{"compound": "PtNi11W4", "space_group": "I-42m", "method": "vdW-DF2", "electronic density of states near the Fermi level (within about 0.4 eV) [states/eV per atom]": 0.435}
{"compound": "BaCaZn", "space_group": "P4/nmm", "system": "Cu substituting for Zn, 1 in 8", "method": "DFT (PBEsol)", "electronic density of states near the Fermi level (within about 0.4 eV) [states/eV per atom]": 0.928}
{"compound": "SnRu2La5", "space_group": "Fmmm", "system": "Y(La) (4-fold site), substituted fraction x = 1/20", "method": "hybrid DFT (HSE06)", "electronic density of states near the Fermi level (within about 0.4 eV) [states/eV per atom]": 0.746}
{"compound": "W2Ta2S7Te", "space_group": "P1", "system": "Nb(Ta) (4-fold site), substituted fraction x = 1/4", "method": "SCAN+rVV10", "electronic density of states near the Fermi level (within about 0.4 eV) [states/eV per atom]": 0.436}
{"compound": "Rh2LaP2", "space_group": "P3221", "method": "DFT (PBEsol)", "electronic density of states near the Fermi level (within about 0.4 eV) [states/eV per atom]": 0.584}
{"compound": "VNaCs2I6", "space_group": "P-3m1", "system": "Vac(I)^{0}, periodic cell with 30 atoms", "method": "optPBE-vdW", "electronic density of states near the Fermi level (within about 0.4 eV) [states/eV per atom]": 0.385, "degree of spin polarisation around EF [%]": 99.81, "total spin magnetic moment of the cell [μB]": 7, "highest spin magnetic moment among all atomic sites [μB]": 2.234}
{"compound": "V2Zr", "space_group": "P63/mmc", "system": "Mo(V) (site 2 of 2), substituted fraction x = 1/24", "method": "r2SCAN+D3(BJ)", "electronic density of states near the Fermi level (within about 0.4 eV) [states/eV per atom]": 1.492}
{"compound": "Sr6Ga5N", "space_group": "R-3c", "system": "neutral Ga vacancy (3-fold site), 24-atom cell", "method": "DFT (r2SCAN)", "electronic density of states near the Fermi level (within about 0.4 eV) [states/eV per atom]": 0.427}
{"compound": "Zn2Ag2CaBa", "space_group": "C2/m", "system": "Sr(Ca), substituted fraction x = 1/4", "method": "DFT (r2SCAN)", "electronic density of states near the Fermi level (within about 0.4 eV) [states/eV per atom]": 0.648}
{"compound": "rock-salt CrN", "space_group": "Fm-3m", "system": "Si substituting for Cr, 1 in 16", "method": "DFT (PBEsol)", "remark": "not the ground state", "electronic density of states near the Fermi level (within about 0.4 eV) [states/eV per atom]": 0.895, "degree of spin polarisation around EF [%]": 49.09, "highest spin magnetic moment among all atomic sites [μB]": 1.772}
{"compound": "Co6MgSbAs3", "space_group": "P-6m2", "system": "Mg(Co)^{0} (4-fold site), periodic cell with 33 atoms", "method": "DFT (PBEsol)", "electronic density of states near the Fermi level (within about 0.4 eV) [states/eV per atom]": 0.710, "total spin magnetic moment of the cell [μB]": 0.001, "highest spin magnetic moment among all atomic sites [μB]": 0.000}
{"compound": "WB2", "space_group": "R-3m", "system": "O(i)^{0}, periodic cell with 36 atoms", "method": "AM05", "electronic density of states near the Fermi level (within about 0.4 eV) [states/eV per atom]": 0.190}
{"compound": "Cu2SiTe4", "space_group": "P-42m", "method": "r2SCAN+SOC", "electronic density of states near the Fermi level (within about 0.4 eV) [states/eV per atom]": 0.607}
{"compound": "Ca2Cu4AlGe3", "space_group": "P-4m2", "method": "hybrid DFT (HSE06)", "electronic density of states near the Fermi level (within about 0.4 eV) [states/eV per atom]": 0.322}
{"compound": "PdPt4Ti5", "space_group": "P4/mmm", "system": "Pd(Pt)^{0} (site 1 of 2), periodic cell with 40 atoms", "method": "DFT (PBEsol)", "electronic density of states near the Fermi level (within about 0.4 eV) [states/eV per atom]": 1.006}
{"compound": "Rh5W3", "space_group": "Amm2", "system": "Nb(W) (site 1 of 3), substituted fraction x = 1/12", "method": "OFR2", "electronic density of states near the Fermi level (within about 0.4 eV) [states/eV per atom]": 0.764}